When tetragonal VWRu (P4/nmm) is calculated with r2SCAN, the density of states at the Fermi energy is 0.59 per eV per atom.
We ran r2SCAN on tetragonal Zn6Sb (P4/mmm) and found that its density of states at the Fermi energy is 0.32 per eV per atom.
When orthorhombic Sc6IrGa2 (Immm) is calculated with r2SCAN, the density of states at the Fermi energy is 0.50 per eV per atom.
When tetragonal Nb3Ru4Al (P4/mmm) is calculated with r2SCAN, the density of states at the Fermi energy is 0.51 per eV per atom.
When Fe2Ir3Zn (P4/mmm) is calculated with r2SCAN, the density of states at the Fermi energy is 0.34 per eV per atom.
When monoclinic CaAu6 (C2/c) is calculated with r2SCAN, the density of states at the Fermi energy is 0.30 per eV per atom.
We ran r2SCAN on cubic ScZrNiPt (F-43m) and found that its density of states at the Fermi energy is 0.77 per eV per atom.
We ran r2SCAN+rVV10 on triclinic BaAg5S4 (P-1) and found that its density of states at the Fermi energy is 0.44 per eV per atom.
We ran r2SCAN+rVV10 on triclinic IrNb4Se10 (P-1) and found that its density of states at the Fermi energy is 0.36 per eV per atom.
We ran r2SCAN on BaPd9Ge2 (I41/amd) and found that its density of states at the Fermi energy is 0.35 per eV per atom.
We ran r2SCAN on orthorhombic SrLaNi10 (Pmmm) and found that its density of states at the Fermi energy is 0.72 per eV per atom.
We ran r2SCAN on rhombohedral BaPd2Si (R-3m) and found that its density of states at the Fermi energy is 0.54 per eV per atom.
When tetragonal CaY4Rh5 (P4/mmm) is calculated with r2SCAN, the density of states at the Fermi energy is 0.38 per eV per atom.
When orthorhombic ScHfGe4 (Amm2) is calculated with r2SCAN, the density of states at the Fermi energy is 0.26 per eV per atom.
We ran r2SCAN on orthorhombic TiCoRhIr (Pmmm) and found that its density of states at the Fermi energy is 0.65 per eV per atom.
We ran r2SCAN+rVV10 on monoclinic FeTaNb2Se10 (Pm) and found that its density of states at the Fermi energy is 0.29 per eV per atom.
We ran r2SCAN on hexagonal Sc3PtAu2In3 (P-62m) and found that its density of states at the Fermi energy is 0.39 per eV per atom.
We ran r2SCAN on hexagonal MnFeSi (P-62m) and found that its density of states at the Fermi energy is 0.52 per eV per atom.
When monoclinic Pd8AlSb2 (C2/m) is calculated with r2SCAN, the density of states at the Fermi energy is 0.34 per eV per atom.
When orthorhombic Ni3Sb2 (Ibam) is calculated with r2SCAN, the density of states at the Fermi energy is 0.42 per eV per atom.
We ran r2SCAN on SrIr4Ge6 (I-42m) and found that its density of states at the Fermi energy is 0.16 per eV per atom.
When Pd8Al2Sn (C2/m) is calculated with r2SCAN, the density of states at the Fermi energy is 0.38 per eV per atom.
When orthorhombic Ca2Sc3Ge4 (Pnma) is calculated with r2SCAN, the density of states at the Fermi energy is 0.47 per eV per atom.
We ran r2SCAN on tetragonal Zr2CrRh (P4/mmm) and found that its density of states at the Fermi energy is 0.41 per eV per atom.